Computed values

| Crystal | Space group | Method | Remark | Result |
|---|---|---|---|---|
| SrPbHf2O6 | Amm2, No. 38 | PW91 | - | hole mass (harmonic mean over directions) 0.675 m_e |
| ScGaAs2 | P3m1, No. 156 | rSCAN | doubtful: it includes the strain energy of another functional's geometry | formation energy -0.74 eV per atom |